DFT results

crystal, case, method, remark, C_Q (e²qQ/h) of ¹⁷O [MHz]
low-density a-InGaZnO4 model with ρ = 5.24 g·cm⁻³, "O atom (bonded to 2 In and 1 Ga at 1.87 to 2.15 Å), pristine, quenched model 6", HSE06 on r2SCAN geometries, such values missed their lab check; a learned potential made the glass, 4.44